Relaxed structures from a DFT study of Al on In's site near the interface of amorphous Al2O3 on amorphous In3GaZn2O8

They can include metastable forms and reference structures, such as a clean host or a free molecule. Learned potentials proposed many of the starting structures, and made any amorphous part.

A periodic cell (Al105Ga20In59O316Zn40), relaxed in HSE06:
540
Lattice="11 11 0 -11 11 0 0 0 26.1985" pbc="T T T"
O -3.471 9.46 0.23
O 7.543 9.473 0.234
O 0.327 10.055 0.187
O 0.332 21.061 0.191
In -2.756 3.524 0.383
In -2.767 14.517 0.403
O -5.478 7.164 0.606
O 5.523 7.182 0.607
In 2.576 3.725 0.674
In 2.576 14.726 0.663
Zn -4.035 11.227 0.828
Zn 6.947 11.244 0.784
Zn -7.386 11.326 0.777
Zn 3.613 11.333 0.768
O -1.766 5.166 1.014
Ga -5.274 5.278 1.043
O -1.738 16.142 1.023
Ga -5.266 16.297 1.038
In 3.449 7.452 1.079
O 1.299 7.702 1.121
In -1.623 9.084 1.057
O -5.008 14.178 1.143
O 5.985 14.188 1.134
In 3.453 18.446 1.087
O 1.308 18.714 1.127
In -1.611 20.095 1.062
O 3.871 5.199 1.423
In 0.089 6 1.402
O 3.858 16.2 1.419
In 0.106 17.01 1.401
Zn 0.044 2.362 1.615
Zn 0.046 13.389 1.621
O -1.832 2.237 1.684
O -7.734 9.655 1.739
O 3.257 9.666 1.728
O -1.828 13.257 1.725
Zn -9.674 9.72 1.947
Zn 1.322 9.719 1.935
O -7.691 13.008 1.945
O 3.282 13.017 1.927
O 1.048 3.913 2.27
O 1.051 14.94 2.276
O -1.583 7.486 2.377
O -5.141 11.142 2.431
O 5.862 11.136 2.392
O -1.514 18.47 2.357
O -2.17 10.527 2.513
O 8.867 10.488 2.569
O -10.146 11.754 2.59
O 0.846 11.775 2.594
O -4.487 5.636 2.744
Zn -2.546 5.71 2.719
O -4.44 16.652 2.719
Zn -2.497 16.695 2.729
In -5.637 13.143 2.804
In 5.344 13.118 2.765
O -7.12 7.232 3.143
O 3.884 7.252 3.123
Zn 4.098 5.17 3.438
Zn 4.108 16.139 3.429
Zn -2.14 2.683 3.515
Ga -0.716 11.051 3.502
Ga -8.662 12.492 3.488
Ga 2.334 12.516 3.494
O 0.527 6.458 3.562
In -6.779 9.389 3.584
O 0.207 9.408 3.58
In 4.231 9.416 3.563
Ga 10.307 11.047 3.556
Zn -2.14 13.69 3.555
O 0.566 17.467 3.592
O 0.255 20.41 3.64
O 7.148 12.942 3.947
O -1.577 4.462 4.002
O -3.848 12.953 3.99
O -1.556 15.465 4.05
Ga -0.84 7.702 4.081
O 6.125 8.947 4.149
In -3.779 10.65 4.122
In 7.248 10.704 4.127
Ga -0.788 18.718 4.072
Zn 2.269 7.065 4.25
O -4.898 8.882 4.169
O -6.276 14.511 4.233
O 4.707 14.467 4.192
In 0.626 4.391 4.298
O -7.506 11.281 4.301
O 3.54 11.332 4.276
In 0.642 15.41 4.305
Zn 2.3 18.053 4.301
In 6.451 6.91 4.483
O -0.958 1.493 4.609
In -4.586 6.859 4.572
O -0.953 12.455 4.635
O 2.615 5.229 4.809
O 2.648 16.219 4.845
O 1.775 2.529 4.909
O 1.74 13.542 4.918
O -2.468 18.174 4.918
O -2.485 7.076 4.97
O -8.092 8.649 5.239
O 2.849 8.698 5.161
Zn 1.103 9.482 5.343
O -2.155 10.075 5.439
Zn 1.169 20.466 5.41
O 8.868 10.197 5.517
In 6.287 13.843 5.624
O -4.161 4.943 5.666
In -4.671 13.853 5.683
O -4.103 15.976 5.658
O -0.189 8.048 5.84
O -0.168 19.062 5.875
In -2.06 4.932 6.039
O 5.01 6.896 5.985
Zn -6.658 11.419 6.036
O -4.653 11.409 5.982
Zn 4.342 11.452 6.032
O 6.368 11.49 6.011
In -2.029 15.86 6.11
In 3.129 3.81 6.165
O -5.918 6.822 6.197
In 3.079 14.828 6.24
O 0.09 4.813 6.269
O 0.124 15.806 6.299
In -1.866 11.923 6.429
In 9.149 12.051 6.479
Zn 1.161 1.574 6.576
Zn 1.031 12.62 6.555
O -6.475 13.294 6.612
O 4.485 13.333 6.619
In -2.129 19.387 6.726
O -2.914 2.924 6.767
In -2.131 8.362 6.822
O 1.007 10.671 6.816
O -2.901 13.897 6.827
O -9.877 10.637 6.894
Zn 0.325 6.54 7.037
In 3.8 8.168 7.003
In -7.126 8.166 7.093
Zn -5.221 16.57 7.136
Zn 0.346 17.545 7.064
Zn -5.146 5.43 7.294
O -0.424 2.072 7.492
O 4.34 10.175 7.538
O -1.696 6.341 7.61
O -6.67 10.187 7.586
O -0.542 13.051 7.618
O -1.659 17.397 7.599
O 2.149 2.784 7.806
O 1.731 7.728 7.816
O 7.186 8.766 7.813
O 2.083 13.753 7.805
O 4.183 4.666 7.933
O -3.919 8.582 7.852
O 1.739 18.742 7.89
In -4.538 10.647 7.995
In 6.463 10.736 8.019
O 4.148 15.636 8.062
Ga 0.835 9.447 8.15
O -2.597 11.277 8.243
Ga 0.914 20.462 8.264
O 8.383 11.548 8.413
O -0.842 8.917 8.636
In -6.915 13.545 8.661
In 4.014 13.456 8.697
O -4.422 16.778 8.849
O -4.2 4.834 8.929
In -2.811 13.204 8.916
In 7.812 13.77 8.867
O -0.822 20.168 8.863
O 4.345 7.807 9.034
O 5.988 12.688 8.976
O -4.877 12.785 9.029
In 0.351 3.052 9.103
O -6.639 7.85 9.166
In 0.386 13.905 9.199
Zn -2.489 16.626 9.173
Zn -2.365 5.618 9.268
In 6.516 7.845 9.564
O 1.789 9.601 9.736
In 3.941 9.895 9.709
O -1.736 14.871 9.687
O -1.579 3.862 9.761
Zn 1.999 7.54 9.809
In -4.454 8.049 9.79
O -9.137 9.666 9.842
In -7.024 9.946 9.799
Zn 2.201 18.462 9.819
In 4.584 5.456 9.88
O 3.379 11.89 9.875
O -7.421 11.982 9.985
In 4.747 16.244 9.99
O -4.96 10.046 10.129
O 6.026 9.896 10.156
In 9.385 11.105 10.165
O 0.031 1.281 10.272
O 1.638 3.989 10.42
O -2.557 7.249 10.442
Ga -1.004 8.277 10.353
O -0.045 12.14 10.391
O -2.543 18.19 10.449
Ga -0.926 19.07 10.399
O 1.708 14.807 10.454
Zn 1.681 11.389 10.622
Zn -9.256 11.544 10.631
O -6.547 14.446 10.613
O 4.53 14.277 10.71
O 0.461 17.928 10.682
O 0.325 7.104 10.802
Zn -5.435 12.621 10.857
O 8.024 12.689 10.899
O 3.008 6.439 11.011
Zn 5.961 12.78 10.956
O -5.041 6.471 11.144
O -2.656 12.569 11.086
O 3.139 17.3 11.064
O 5.823 6.523 11.22
Al -1.253 11.549 11.503
Ga 2.865 3.144 11.575
O -1.179 9.721 11.646
Ga 2.934 13.927 11.617
O -1.17 20.55 11.565
In -2.104 14.441 11.754
In 1.232 5.517 11.935
O 3.664 9.453 11.922
In 1.308 16.379 11.901
In -1.812 2.991 11.976
O -7.258 9.494 12.005
Zn -3.183 6.439 12.194
Zn 5.618 10.2 12.227
O -8.838 12.571 12.25
Zn -3.409 17.743 12.247
In -6.535 7.433 12.301
In 4.38 7.428 12.343
O 2.188 12.377 12.272
O -0.288 14.906 12.461
O -0.222 4.058 12.555
O 5.463 12.048 12.617
O -3.099 4.57 12.712
Zn -5.43 10.285 12.715
O -5.538 12.179 12.664
O -3.205 15.823 12.722
O -4.79 8.482 12.787
O 2.885 4.404 12.879
O 6.153 8.495 12.88
O 2.791 15.195 12.912
O -0.828 12.031 13.183
O -0.906 1.44 13.338
Ga -1.038 8.962 13.374
Ga -1.089 20.041 13.352
O -2.291 7.605 13.534
Ga 0.922 1.503 13.585
In -8.524 9.4 13.647
Ga 0.95 12.425 13.585
O -2.357 18.721 13.602
In 2.55 9.466 13.691
O 0.658 8.448 13.847
O 0.604 19.412 13.782
O 0.719 16.7 13.98
O 3.383 18.481 14.003
O 0.806 5.747 14.072
O 3.366 7.539 14.07
Ga -5 12.962 14.207
O 5.561 14.593 14.219
Al -0.135 15.209 14.173
Al -3.736 4.1 14.275
Al -0.003 4.231 14.282
Ga 5.987 12.661 14.262
O -3.171 13.422 14.341
O -5.302 14.794 14.317
Zn 3.879 4.437 14.434
Al -3.511 15.251 14.365
Zn 3.825 15.34 14.438
O -9.543 10.995 14.504
O 7.733 13.376 14.461
In -3.858 8.544 14.626
O 1.495 11.001 14.588
In 7.09 8.712 14.68
O -4.585 10.513 14.674
O 0.847 13.851 14.717
O 1.035 2.905 14.772
O 6.448 10.696 14.797
O -1.572 9.932 14.892
O 9.456 10.004 14.885
Al 0.751 7.14 15.048
Al 0.693 18.099 14.969
O -1.61 15.501 15.098
In -1.835 12.044 15.207
In 9.212 12.121 15.268
O -1.382 4.406 15.374
O -3.732 5.552 15.399
O -3.748 16.703 15.441
O -7.931 9.348 15.716
Al -7.371 7.597 15.842
O 3.114 9.396 15.78
O 4.071 5.796 15.939
O -0.818 7.263 15.922
O -5.366 7.65 15.942
Al 3.653 7.65 15.907
O -5.67 12.573 15.948
O 4.052 16.738 15.914
O -0.818 18.283 15.917
Al -2.039 5.944 16.018
O 5.627 7.724 16.002
Al -2.063 17.009 16.005
O 5.278 12.562 16.059
Al -9.14 10.536 16.234
O 1.907 17.84 16.185
O 3.084 3.542 16.293
O 1.939 6.897 16.288
Al 1.872 10.536 16.307
Al -4.816 11.055 16.32
O 2.991 14.509 16.268
Al -5.247 5.846 16.44
Al -1.236 8.966 16.379
Al -1.234 20.006 16.352
Al 5.764 5.899 16.463
Al 6.231 11.127 16.487
Al 1.193 13.639 16.493
Al 1.294 2.651 16.551
O -2.938 8.479 16.642
O -0.531 2.071 16.729
Al 2.43 5.206 16.738
O 8.072 8.533 16.665
O -0.643 13.071 16.66
Al 2.362 16.177 16.703
O -3.139 11.412 16.805
O 0.315 9.732 16.944
O 7.939 11.421 16.891
O -8.871 12.14 16.862
O 2.025 12.163 16.918
O 0.324 20.747 16.919
Al -6.4 13.871 16.964
Al 4.536 13.875 16.988
O 0.632 15.31 17.005
O 0.745 4.347 17.054
Al -1.178 3.666 17.27
O -5.258 15.213 17.272
O 5.718 15.19 17.275
O -5.498 9.83 17.384
Al -1.234 14.603 17.384
Al -4.474 8.262 17.505
Al 6.543 8.293 17.544
O 5.52 9.859 17.466
O -2.1 5.242 17.649
O -2.106 16.192 17.581
O -2.921 2.942 17.785
O -2.964 13.912 17.826
O -7.158 7.741 17.854
O 3.86 7.769 17.906
O -4.392 6.421 17.979
O -4.372 17.441 18.012
Al -3.727 4.477 18.131
Al -3.731 15.485 18.146
O -8.39 10.266 18.216
O 2.596 10.295 18.236
Al -6.912 9.396 18.336
Al 4.08 9.424 18.366
Al -3.078 12.256 18.353
Al 7.962 12.319 18.394
O 2.59 5.321 18.49
O -6.76 13.033 18.451
O 4.162 13.087 18.498
O 2.522 16.309 18.45
Al 0.841 9.657 18.689
Al -8.423 12.139 18.703
Al 2.524 12.171 18.747
Al 0.851 20.651 18.658
O 1.476 2.592 18.77
O 1.408 13.607 18.833
Al 2.69 17.971 18.949
Al 2.698 6.987 18.975
O -0.748 3.543 19.122
Al 1.112 4.399 19.065
O 6.468 11.696 19.143
Al 1.088 15.392 19.112
O 1.319 19.024 19.147
O 1.332 8.048 19.189
O -4.524 11.624 19.157
O -0.809 14.522 19.179
O -4.196 8.556 19.253
O 6.817 8.572 19.293
O -0.855 9.131 19.255
O -0.848 20.137 19.251
O 0.068 5.806 19.44
O -1.672 11.92 19.375
O 9.348 11.956 19.413
O 0.032 16.787 19.444
Al -0.085 1.899 19.495
O -10.201 11.238 19.536
O 0.78 11.242 19.576
Al -0.125 12.888 19.566
Al -3.792 6.828 19.709
Al -3.795 17.846 19.736
O -3.52 4.779 19.883
Al -1.553 5.078 19.882
Al -0.341 7.477 19.91
O -3.509 15.781 19.897
Al -1.576 16.079 19.947
Al -0.344 18.478 19.901
O -2.077 6.847 20.026
Al -5.915 12.575 19.972
Al 5.059 12.602 19.982
O -2.079 17.849 20.042
O -6.483 9.39 20.128
O 4.515 9.409 20.152
Al -4.634 10.02 20.284
Al 6.362 10.045 20.296
Al -1.526 10.385 20.262
Al 9.48 10.399 20.254
O -7.645 11.916 20.397
O 3.33 11.927 20.429
O 3.412 17.806 20.544
O 3.423 6.822 20.572
O 1.83 4.343 20.903
O -5.086 6.431 20.88
O 5.921 6.432 20.908
O 1.811 15.351 20.918
O -5.096 13.87 20.978
O 5.896 13.883 20.979
O -3.038 10.234 21.056
O 7.964 10.265 21.054
O 0.458 1.935 21.244
Al -6.194 7.804 21.287
Al 4.812 7.814 21.311
O 0.421 12.935 21.297
Al -4.882 15.671 21.344
Al 6.125 15.678 21.325
Al -10.048 11.223 21.441
O -5.435 11.402 21.376
O 5.562 11.419 21.37
O -8.927 9.856 21.539
Al -7.213 10.52 21.471
Al 3.773 10.523 21.485
Al 0.941 11.222 21.486
O -1.172 4.668 21.584
Al 2.929 5.527 21.65
O 0.129 7.471 21.623
O 2.062 9.854 21.554
O -1.173 15.663 21.623
O 0.141 18.464 21.613
O -0.603 10.432 21.74
O 10.413 10.431 21.722
Al 2.923 16.534 21.654
O -4.861 8.834 21.954
O 6.148 8.848 21.968
Al 1.36 3.127 22.084
Al 1.347 14.133 22.106
O 4.343 4.601 22.226
O 4.336 15.609 22.215
Al -4.506 12.711 22.314
Al 6.499 12.725 22.307
Al 1.679 8.182 22.388
Al 1.681 19.187 22.384
Al 0.083 5.781 22.488
Al 0.086 16.788 22.517
O -7.4 8.285 22.576
O 3.602 8.303 22.592
Al -3.474 9.61 22.644
Al 7.54 9.628 22.642
O -2.848 13.321 22.696
O 8.157 13.332 22.684
O -3.835 4.883 22.831
O 1.855 6.329 22.796
O -3.839 15.876 22.848
O 1.857 17.334 22.807
Al -2.176 4.155 22.96
O -8.26 13.442 23.019
O 2.736 13.451 23.021
Al -2.188 15.141 22.985
O 0.603 4.067 23.324
O -7.033 10.939 23.28
O 3.966 10.953 23.284
O 0.603 15.077 23.346
Al -0.593 9.999 23.427
O -9.996 11.442 23.421
O 1.007 11.444 23.433
O -2.048 19.931 23.449
Al -0.571 21.022 23.415
O -2.065 8.911 23.456
O 7.001 11.117 23.548
Al -6.876 14.418 23.53
Al 4.122 14.43 23.52
O -4 11.104 23.553
O -1.24 5.899 23.716
O -5.435 13.402 23.696
O 5.564 13.417 23.684
O -1.235 16.916 23.737
O 0.72 19.832 23.849
O 0.711 8.826 23.853
Al -8.364 11.876 23.874
Al 2.637 11.89 23.885
O -6.035 6.441 24.088
O 4.971 6.455 24.091
Al -4.489 5.766 24.235
Al -6.9 7.906 24.206
Al 4.106 7.921 24.216
Al 8.55 12.555 24.248
Al -4.484 16.78 24.247
Al -5.61 10.803 24.339
Al 5.393 10.818 24.332
Al -2.462 12.537 24.259
Al -1.805 7.385 24.392
Al -1.799 18.409 24.394
O -1.191 11.329 24.548
O 9.815 11.341 24.544
O -1.665 3.376 24.592
O -1.676 14.375 24.606
O -3.493 7.121 24.834
O -5.659 9.1 24.801
O 5.341 9.119 24.814
O -3.489 18.143 24.832
Al 0.072 3.818 24.963
Al 0.058 14.824 24.979
Al 0.522 0.59 25.341
O 2.772 8.045 25.338
Al 0.516 11.589 25.342
O -7.011 14.377 25.314
O 3.986 14.389 25.302
O 2.776 19.041 25.339
O -8.66 11.602 25.548
O -4.433 4.621 25.581
Al 0.972 8.404 25.61
O 2.332 11.615 25.554
O -3.553 12.789 25.646
O 7.445 12.802 25.628
Al -5.34 13.556 25.6
Al 5.668 13.588 25.582
O -4.422 15.644 25.601
Al 0.98 19.413 25.61
O -0.785 7.772 25.766
Al -4.505 8.209 25.814
Al 6.5 8.227 25.818
O -5.825 11.749 25.826
O 5.171 11.772 25.813
O -0.777 18.785 25.767
O 0.439 2.301 25.851
O 0.42 13.301 25.858
O 1.011 4.91 25.981
O 1.014 15.913 25.983
